With DFT (r2SCAN), we obtain for a (001) slab of Pd₂SiGe [P2₁, monoclinic] (5.4 Å thin film) (remark: doubtful) an average DOS within approximately ±0.2 eV of the Fermi level of 0.219 states/eV per atom. With PBE+D3(BJ), we obtain for HfSTe [P6₃mc, hexagonal] (remark: doubtful) an average DOS within approximately ±0.2 eV of the Fermi level of 0.280 states/eV per atom. With optB88-vdW, we obtain for a (110) slab of CoRhAl₂ [P4/mmm, tetragonal] (8.3 Å thin film) an average DOS within approximately ±0.2 eV of the Fermi level of 0.558 states/eV per atom, a DOS spin polarization near EF of -10.29 % and a largest on-site spin moment of 0.249 Bohr magnetons. With DFT (PBE), we obtain for AuCu I an average DOS within approximately ±0.2 eV of the Fermi level of 0.315 states/eV per atom and a ⟨vF⟩ of 11.12 10⁵ m/s. With DFT-LDA, we obtain for a (110) slab of CsCl-type nickel monoaluminide (10.2 Å thin film) an average DOS within approximately ±0.2 eV of the Fermi level of 0.498 states/eV per atom. Calculations on the (010) surface of Fe3Co2 [Fmmm] (3.9 Å film) with DFT (r2SCAN) yield an average DOS within approximately ±0.2 eV of the Fermi level of 0.729 states/eV per atom, a DOS spin polarization near EF of -64.49 % and a largest on-site spin moment of 2.893 Bohr magnetons. With DFT (r2SCAN), we obtain for a (001) slab of orthorhombic iron ditelluride (9.6 Å thin film) (remark: doubtful) an average DOS within approximately ±0.2 eV of the Fermi level of 0.343 states/eV per atom. Calculations on a (112̄0) slab of Mo₂Co₂NiSi₄ [P3m1, trigonal] (5.6 Å thin film) with DFT (PBEsol) yield an average DOS within approximately ±0.2 eV of the Fermi level of 0.646 states/eV per atom. Calculations on a (110) slab of cerium monosulfide [Fm3̄m, cubic] (22.1 Å thin film) with DFT (r2SCAN) (remark: doubtful) yield an average DOS within approximately ±0.2 eV of the Fermi level of 2.211 states/eV per atom. With DFT (PBE), we obtain for the (0001) surface of Ni3S2 [R32] (7.1 Å film) an average DOS within approximately ±0.2 eV of the Fermi level of 1.143 states/eV per atom. With DFT (r2SCAN), we obtain for a (010) slab of TaW₃Mo [Fmm2, orthorhombic] (4.5 Å thin film) (remark: doubtful) an average DOS within approximately ±0.2 eV of the Fermi level of 1.127 states/eV per atom. With DFT (PBE), we obtain for a (112̄0) slab of PtSeTe [P3m1, trigonal] (5.9 Å thin film) (remark: doubtful) an average DOS within approximately ±0.2 eV of the Fermi level of 0.390 states/eV per atom. Calculations on a (110) slab of TaIrSi₂ [Pmn2₁, orthorhombic] (10.0 Å thin film) with DFT (PBE) yield an average DOS within approximately ±0.2 eV of the Fermi level of 0.469 states/eV per atom. With revPBE, we obtain for a (010) slab of platinum digermanide [Pnnm, orthorhombic] (15.5 Å thin film) an average DOS within approximately ±0.2 eV of the Fermi level of 0.432 states/eV per atom. With DFT (r2SCAN), we obtain for a (112̄0) slab of AuCuSn₂ [P6̄m2, hexagonal] (4.2 Å thin film) (remark: doubtful) an average DOS within approximately ±0.2 eV of the Fermi level of 0.392 states/eV per atom. Calculations on a (001) slab of CrB-type calcium monosilicide (3.9 Å thin film) with DFT (PBEsol) yield an average DOS within approximately ±0.2 eV of the Fermi level of 1.231 states/eV per atom. With DFT (r2SCAN), we obtain for a slab model of the (0001) surface of ruthenium (thickness of about 13 Å, with substitution of the outermost Ru by Fe) an average DOS within approximately ±0.2 eV of the Fermi level of 1.273 states/eV per atom, a DOS spin polarization near EF of -33.82 % and a largest on-site spin moment of 3.023 Bohr magnetons. Calculations on the (111) surface of Au [Fm-3m] (14.1 Å film) with WC+SOC yield an average DOS within approximately ±0.2 eV of the Fermi level of 0.308 states/eV per atom. With DFT (PBE), we obtain for a (110) slab of CsCl-type YCu (7.3 Å thin film) an average DOS within approximately ±0.2 eV of the Fermi level of 0.917 states/eV per atom. With rVV10, we obtain for TaSnTe₄ [P2/m, monoclinic] an average DOS within approximately ±0.2 eV of the Fermi level of 0.482 states/eV per atom. With WC, we obtain for a (001) slab of HfZr₂N₃ [I4/mmm, tetragonal] (20.6 Å thin film) an average DOS within approximately ±0.2 eV of the Fermi level of 0.350 states/eV per atom. Calculations on Ni₂In₃ [P3̄m1, trigonal] with DFT (PBE) yield an average DOS within approximately ±0.2 eV of the Fermi level of 0.357 states/eV per atom. With PBE+SOC, we obtain for a (100) slab of PbSn [Pmma, orthorhombic] (9.5 Å thin film) an average DOS within approximately ±0.2 eV of the Fermi level of 0.549 states/eV per atom. With DFT (r2SCAN), we obtain for TiNbO₄ [Cmmm, orthorhombic] an average DOS within approximately ±0.2 eV of the Fermi level of 0.571 states/eV per atom.